First-principles data

pristine p(2×2)-reconstructed Ge(100) with buckled dimers, N atom (in C4H13N2Si; bonded to 2 C and Si) of the adsorbed product of the step SiH(NMe2)3 → SiH(NMe2)2* + NMe2*, 0.78 nm⁻² coverage | r2SCAN on r2SCAN+rVV10 geometries (remark: the product may have lower forms) | ground-state q_Bader(N) -1.58 e | Bader charge on core-ionised N, counting the hole's positive charge -1.34 e | increase in the adsorbate's Bader electron population with the core hole (an overestimate of the charge transfer) 0.40
Si(100)(2×1) with 0.5 ML NH₂ and 0.5 ML H paired on each dimer, with NH₂ confined to one side of the row, N atom (in N2, which has no bond to the surface; bonded to N; one of 2 alike) of reacted N2O (split into N2 (with no bond to the surface) and O (on Si)), 0.85 nm⁻² coverage | r2SCAN on r2SCAN+rVV10 geometries (remark: other products may be lower; less sure, as electrons probably drifted into a level that the hole pulls down; a charge-transfer final state, so the main line may lie higher) | Bader charge on core-ionised N, counting the hole's positive charge -0.65 e | increase in the adsorbate's Bader electron population with the core hole (an overestimate of the charge transfer) 0.69
clean AlN(101̄0) surface, N atom (in C9H24HfN3; bonded to 2 C and Hf, and to Al of the surface; one of 2 alike) of reacted Hf(NEtMe)4 (split into C9H24HfN3 (on Al and N) and C3H8N (on Al)), 0.59 nm⁻² coverage | r2SCAN on r2SCAN+rVV10 geometries (remark: other products may be lower) | ground-state q_Bader(N) -1.44 e | Bader charge on core-ionised N, counting the hole's positive charge -1.29 e | increase in the adsorbate's Bader electron population with the core hole (an overestimate of the charge transfer) 0.21 | initial-state ΔBE(N 1s) range across like atoms (max − min) 0.10 eV
Si₃N₄(0001) (β phase, NH₂: 6.0 nm⁻², NH: 6.0 nm⁻²), surface N atom (bonded to 2 Si, and to Hf of the adsorbate; 1.5 Å below the adsorbate-free surface's top heavy atom) beside the adsorbed product of the step Hf-N-H* + Si2Cl6 → Hf-N-Si(SiCl3)Cl2* + HCl (earlier: HfCl4 binds at N-H and loses Cl as HCl, then NH3 replaces the grafted group's Cl with NH2, releasing HCl (three times); SiCl3 = trichlorosilyl), 0.67 nm⁻² coverage | r2SCAN on r2SCAN+rVV10 geometries (remark: the product may have lower forms) | ground-state q_Bader(N) -2.16 e | Bader charge on core-ionised N, counting the hole's positive charge -1.63 e
GaN, Ga-site B complexed with a N self-interstitial (B_Ga–Nᵢ), in the q = +3 charge state | r²SCAN | Bader partial charge q on one nitrogen atom lying 0.7 Å from the defect center -0.49 e | N Bader charge averaged over 2 atoms of the type with the lower signed value among 2 types 1.8 Å from the defect center -1.84 e | average Bader charge of 2 N atoms 1.8 Å from the defect center (higher-valued of 2 types at that distance) -0.81 e | ⟨q_Bader⟩ over 2 Ga atoms at 3.1 Å from the defect centre 1.63 e | ⟨q_Bader⟩ over 2 Ga atoms at 3.2 Å from the defect centre 1.57 e | ⟨q_Bader⟩ over 6 Ga atoms at 3.3 Å from the defect centre 1.62 e
bare, unpassivated (101) surface of the anatase polymorph of TiO₂, N atom (bonded to 3 F, and to Ti of the surface) of intact adsorbed NF3, 0.86 nm⁻² coverage | r2SCAN on r2SCAN+rVV10 geometries (remark: at best metastable, as a reacted form is lower; less sure, as electrons probably drifted into a level that the hole pulls down) | Bader charge on core-ionised N, counting the hole's positive charge 0.54 e | increase in the adsorbate's Bader electron population with the core hole (an overestimate of the charge transfer) 0.27
Si₂N₂O in Cmc2₁, #36, N-site C complexed with a N-on-O antisite defect (CN–NO), in the q = +2 charge state | r²SCAN | Bader partial charge q on one nitrogen atom lying 3.0 Å from the defect center -2.31 e | Bader partial charge q on one nitrogen atom lying 3.3 Å from the defect center -2.28 e | ⟨q_Bader⟩ over 2 N atoms at 3.4 Å from the defect centre -2.27 e | Bader partial charge q on one silicon atom lying 3.4 Å from the defect center 2.99 e | Bader partial charge q on one silicon atom lying 3.6 Å from the defect center 3.13 e | Bader partial charge q on one nitrogen atom lying 3.6 Å from the defect center -2.29 e
β-Ga₂O₃ in C2/m, #12, O-site N complexed with Ga-site Zn (NO–ZnGa), charge 0, on the O site with 3 Ga at 1.84 to 1.94 Å and the Ga site with 4 O at 1.84 to 1.87 Å, atom: N with 1 O at 1.57 Å, 2 Ga at 1.93 to 2.00 Å and 1 Zn at 2.00 Å, part of the defect | r²SCAN | N Bader charge q (ground state) -0.87 e
bare cubic TaN(100), distorted, surface N atom (bonded to 5 Ta, and to Zr of the adsorbate; 0.6 Å below the adsorbate-free surface's top heavy atom) beside intact adsorbed ZrCl4, coverage 0.65 per nm² | r2SCAN on r2SCAN+rVV10 geometries (remark: the thin slab distorts; the surface is metastable, as it has a lower form) | ground-state q_Bader(N) -1.83 e | Bader charge on core-ionised N, counting the hole's positive charge -1.50 e
orthorhombic Hf₀.₅Zr₀.₅O₂ capacitor with TiN(111) electrodes and an excess of 5.6 oxygen atoms per nm², N atom (bonded to 5 Ti at 2.05 to 2.16 Å and 1 La at 2.42 Å; bonded to the added La; 1.1 Å into the electrode from the electrode's outer plane that the polarization points towards) at La on Ti's site (0.3 Å outside the electrode's outer plane that the polarization points towards) in a stack | r²SCAN (remark: one small model of the interface; the oxide has a head-to-head domain wall) | q_Bader(N) in the ground state -1.82 e
CoSi in P2₁3, #198, interstitial N diffusion, highest saddle point along the three-dimensional migration path, N adjacent to 3 Si and 3 Co | r²SCAN | partial charge on nitrogen from Bader analysis -1.94 e | volume of the N atom's Bader basin 9.1 Å3
amorphous HfO2 with 6.7 F per nm², N atom (bonded to H and 2 Si, and to Hf of the surface) of intact adsorbed SiMe3(NHSiMe3), coverage 0.84 per nm² | r2SCAN on r2SCAN+rVV10 geometries (remark: one small patch, and a learned potential made the glass; the surface is metastable, as it has a lower form) | ground-state q_Bader(N) -1.93 e | Bader charge on core-ionised N, counting the hole's positive charge -1.56 e | increase in the adsorbate's Bader electron population with the core hole (an overestimate of the charge transfer) 0.14